Cl substituting for O in ordered Zr0.5Ti0.5O2 (P2/c) (Wyckoff position 4g (0.24, 0.08, 0.59)) was studied in DFT-HSE06 (remark: further charges may be stable), where its transition level above valence band (+1/0) equals 3.98 eV and its transition level below conduction band (+1/0) equals 0.76 eV.
Within DFT-r2SCAN, a neutral U vacancy defect in UNi2As2 (P4/nmm) (uranium chemical potential at its upper limit) is found to have a formation energy of 2.89 eV.